GGA-PBEsol gives a neutral O vacancy in Zr6N2O (Pnnm) (36-atom cell, from the pure elements) a defect formation energy of 5.67 eV.
PET-OMat-S (machine-learned potential) predicts that a neutral S vacancy (site 1 of 3) in Zn6S3SeTe2 (Cm) (24-atom cell, from the pure elements) has a defect formation energy of 3.28 eV.
N12 gives a neutral vanadium-on-Nb antisite (site 4 of 4) in NbVCo₂Ge₂ (Pm, no. 6) (48-atom supercell, referenced to the pure elements) (remark: doubtful: it includes the strain energy of another functional's geometry) a defect formation energy of 0.51 eV.
r2SCAN+D3(BJ) predicts that the Vac_Pd⁰ defect (13-fold site) in Pd₈Si₂S (P1̄, no. 2) (33-atom supercell, referenced to the pure elements) (remark: doubtful: it includes the strain energy of another functional's geometry) has a defect formation energy of 1.26 eV.
BEEF-vdW predicts that the Niᵢ⁰ defect in NiCuTe (F4̄3m, no. 216) (24-atom supercell, referenced to the pure elements) (remark: doubtful: it includes the strain energy of another functional's geometry) has a defect formation energy of 0.65 eV.
MACE-MPA-0 (machine-learned potential) gives the Geᵢ⁰ defect in Co₃NiGe₈ (C2, no. 5) (36-atom supercell, referenced to the pure elements) a defect formation energy of 2.27 eV.
r2SCAN+D3(BJ) gives the Se_Te⁰ defect (next to 1 Ga and 5 In) in In₂GaTe₂Se (I4mm, no. 107) (30-atom supercell, referenced to the pure elements) (remark: doubtful: it includes the strain energy of another functional's geometry) a defect formation energy of -0.33 eV.
HSE predicts that the Vac_Li⁰ defect in LiBaBi (P4/nmm, no. 129) (24-atom supercell, referenced to the pure elements) has a defect formation energy of 1.57 eV.
MACE-MPA-0 (machine-learned potential) predicts that a neutral Pd vacancy (site 2 of 2) in TiPd3 (I4/mmm) (32-atom cell, Pd-rich) has a defect formation energy of 1.94 eV.
GGA-PBEsol gives the Vac_Zr⁰ defect (site 2 of 2) in Zr₆C₃O₂ (C2/m, no. 12) (33-atom supercell, referenced to the pure elements) a defect formation energy of 4.40 eV.
GGA-PBEsol predicts that a neutral As vacancy (site 2 of 2) in Ga6P3As2Sb (Pm) (24-atom cell, from the pure elements) has a defect formation energy of 2.85 eV.
BEEF-vdW gives the Sc_Zn⁰ defect (site 4 of 4) in Mg₃ScZn₈ (P3m1, no. 156) (36-atom supercell, referenced to the pure elements) (remark: doubtful: it includes the strain energy of another functional's geometry) a defect formation energy of 0.68 eV.
r²SCAN predicts that the Cd_Mg⁰ defect (site 1 of 3) in Mg₃Cd₃S₄Te₂ (Pm, no. 6) (48-atom supercell, referenced to the pure elements) has a defect formation energy of 1.42 eV.
r2SCAN+SOC predicts that the Vac_Si⁰ defect (site 2 of 5) in ordered Sn₀.₂₅Si₁.₂₅Ge₀.₅C (Pm, no. 6) (24-atom supercell, referenced to the pure elements) has a defect formation energy of -0.09 eV.
optB88-vdW gives the Vac_Te⁰ defect (site 1 of 4) in ordered ZnSe₀.₅Te₀.₅ (R3m, no. 160) (48-atom supercell, referenced to the pure elements) (remark: doubtful: it includes the strain energy of another functional's geometry) a defect formation energy of 2.60 eV.
N12 gives a neutral Li interstitial in CsRbHgF6 (P3m1) (27-atom cell, from the pure elements) (remark: doubtful: it includes the strain energy of another functional's geometry) a defect formation energy of -5.29 eV.